DFT results

crystal; symmetry; system; functional; remark; unstable SFE with both in-plane and out-of-plane relaxation [mJ/m²]; u_max/u_slip on the γ-line, relaxed both normal to the plane and sideways
CoSi₂; No. 225; slip by 1/2[1-10] on (111), glide-plane interlayer distance 1.52 Å, stretched 3% perpendicular to the slip plane, enthalpy at that constant normal stress; DFT-r2SCAN; not checked against measurements; 1716; 0.5